DFT results

In$_2$GeTe [I$\bar{4}$2d]
functional: HSE
calculated smallest direct gap: 0.413 eV

KMg2F5 [Immm], on the lattice of KCd2F5
functional: r²SCAN
calculated smallest direct gap: 6.155 eV

Sn$_4$Cd$_4$Te$_3$Se$_5$ [Cmm2]
functional: r2SCAN+rVV10
calculated smallest direct gap: 0.876 eV

ZnHF [Pmn21], on the lattice of MgHF
functional: GW (G0W0 from PBE)
calculated smallest direct gap: 4.545 eV
median energy of the optical transitions: 8.110 eV